DFT results

Crystal & Space group & System & Method & Remark & Result \\
\hline
Co & Fm-3m & (110) surface, 3.7 Å film & DFT (PBEsol) & - & total magnetic moment per atom 1.80 μB per atom \\
lithium zinc nitride & - & (110) film, about 10 Å thick, with In for the outermost Li & DFT (PBEsol) & - & IP 4.10 eV \\
ScSbSe2Te & R3m & - & MACE-MPA-0+D3(BJ) (machine-learned potential) & without LO-TO splitting & ω$_{max}$(Γ) 237 cm⁻¹ \\
Ba2YNbO6 & Fm-3m & (110) surface, 9.0 Å film & DFT (PBEsol) & - & IP 5.35 eV \\
SnPtS$_{2}$Se$_{2}$ & No. 6 & - & r2SCAN+rVV10 & - & unit-cell parameter a 5.688 Å; lattice constant b 3.698 Å; c 6.369 Å \\
ordered Ga$_{0.75}$Al$_{0.25}$As$_{0.5}$P$_{0.5}$ & No. 8 & - & SevenNet-l3i5+D3(BJ) (machine-learned potential) & - & E$_{f}$ -0.41 eV per atom \\
Ga2AlP2As & P3m1 & neutral P-on-As antisite, 24-atom cell, from the pure elements & DFT (PBE) & - & energy of formation -0.29 eV \\
VSnH & No. 187 & - & DFT (PBEsol) & - & N(E) within ~0.4 eV of E$_{F}$ 0.803 states/eV per atom \\